First-principles data

BBB adsorbed on the Al/Ni termination of NiAl(110)
functional: r²SCAN+rVV10//rev-vdW-DF2
remark: the same calculation in rev-vdW-DF2 missed its lab check
formation energy w.r.t. BH3(g) + H2(g): -1.28 eV

polar orthorhombic (Pca21) ZrO2 with La on 12.5% of the cation sites and F on 6.25% of the anion sites, stress-free, one quasi-random Zr28La4O60F4 cell, uniform polarization reversal with oxygen crossing the cation planes, through Pbcm
functional: r²SCAN+rVV10
remark: this method missed its lab check; real films switch at far lower fields
E_c (intrinsic, max. path slope, forward): 14.1 MV/cm
intrinsic E_c from the steepest slope of the path (backward): 12.5 MV/cm

CoAl (Pm-3m), free-standing 1.2 nm thick (110) film, 6 atomic layers, with 8.9 Cl atoms/nm² adsorbed in an ordered layer on the top face
functional: DFT-PBEsol
relaxed interlayer spacing d_1,2 (layers numbered from the top): 1.991 angstrom
relaxed interlayer spacing d_2,3 (layers numbered from the top): 1.994 angstrom
relaxed interlayer spacing d_3,4 (layers numbered from the top): 1.998 angstrom

SrPtAs (P6_3/mmc), r2SCAN structure
functional: LAK
ρ₀λ product along a (constant mean free path approximation): 10.8 ×10⁻¹⁶ Ω m²
(ρ₀λ)_c, constant mean free path: 95.7 ×10⁻¹⁶ Ω m²
ρ×λ figure of merit (constant mean free path, from the isotropic average of the conductivity tensor): 15.3 ×10⁻¹⁶ Ω m²

an adlayer of Me-amd on Ni-terminated δ-Ni2Si(100) (axes b < a < c), 1.57 nm² cell, Me-amd: N,N'-dimethylacetamidinate
functional: rev-vdW-DF2
remark: not checked against measurements; the surface itself rearranges; a forced packing, past saturation
ΔE_f per adsorbate at θ = 4.5 nm⁻² (ref. CH4(g), NH3(g), H2(g)): 3.99 eV
ΔE_f per adsorbate at θ = 5.1 nm⁻² (ref. CH4(g), NH3(g), H2(g)): 4.70 eV

wurtzite zinc oxide (P6_3mc), interstitial N atom (N_{i}), charge +2, spin 1/2, about Cs symmetry, nucleus: Zn with 4 O at 1.93 to 2.15 Å, 2.88 Å from the atom with the most spin, mean of 2 alike
functional: PBEsol on HSE06 geometries
remark: this charge is never the stable one; the isotropic part lacks core polarization
⁶⁷Zn Fermi contact parameter a: 11.1 MHz
b(⁶⁷Zn) (hyperfine convention A∥ = a + 2b): 1.37 MHz

sapphire (alumina), Hf replacing Al (Hf_{Al})
functional: DFT-r2SCAN
remark: the spin is unsure
number of unpaired electrons per defect of charge +1: 0.0
number of unpaired electrons per defect of charge 0: 1
number of unpaired electrons per defect of charge -1: 0.0
number of unpaired electrons per defect of charge -2: 1
Hf site-projected magnetic moment inside the PAW augmentation sphere, defect charge 0: 0.62 μB
Hf site-projected magnetic moment inside the PAW augmentation sphere, defect charge -2: 0.52 μB

the Σ3 (22-1)/(001)[1-10] asymmetric tilt grain boundary in rock-salt MgO
functional: DFT-r2SCAN
shortest Mg-Mg distance: 2.53 angstrom
shortest Mg-O distance: 1.92 angstrom
shortest O-O distance: 2.80 angstrom

gas-phase reaction AlH2(NHMe) → AlH + MeNH2
functional: PBE0-D3(BJ)
remark: not checked against measurements
enthalpy change of the reaction at 298 K: 214.8 kJ mol⁻¹
reaction entropy at 298 K and 1 bar: 136 J/(mol K)

copper dialuminide (I4/mcm), suspended 0.83 nm diameter [001]-oriented nanowire, 18 atoms per repeat, as Al12Cu6
functional: RPBE on rescaled r²SCAN geometries
N(E_F): 0.369 states/(eV atom)

reaction Ti(SH)2(g) + e⁻ → Ti(SH)⁺(g) + SH(g) + 2e⁻
functional: r²SCAN-D4//ωB97X-D3(BJ)
remark: not checked against measurements
thermodynamic threshold energy at 0 K: 10.53 eV

gallium and tantalum co-doped HfO2, monoclinic P21/c polymorph, 12.5% and 12.5% of cation sites respectively, stress-free, one quasi-random Hf24Ga4Ta4O64 cell
functional: HSE06 on r²SCAN+rVV10 geometries
remark: not checked against measurements
calculated band-gap energy (counting any defect levels): 4.96 eV